| Crystal | Space group | Case | Functional | Remark | Highest stable charge state [e] | Lowest stable charge state q [e] |
|---|---|---|---|---|---|---|
| ferroelectric LiTaO3 | R3c | Zr on Li's site | r2SCAN with HSE06 band edges | a further charge may be stable | 3 | 0.00 |